Cu5O5N (P-1) by r2SCAN+U+rVV10 => energy of formation -0.64 eV per atom
NiTi4Te8 (P3m1) by r²SCAN => energy of formation -0.74 eV per atom
BiScO4 (Pca21) by r²SCAN => energy of formation -2.10 eV per atom
Cu17Al16Si4O42 (Cm) by r2SCAN+U+rVV10 => energy of formation -2.40 eV per atom
Ti2Rh3Ga (C2/m) by PBEsol => energy of formation -0.81 eV per atom
Co3Ge2 (Pnma) by PBEsol => energy of formation -0.25 eV per atom
MoZn15 (P-6m2) by r2SCAN+rVV10 => energy of formation 0.03 eV per atom
Sc6Pd7Al16 (R3m) by r²SCAN => energy of formation -0.71 eV per atom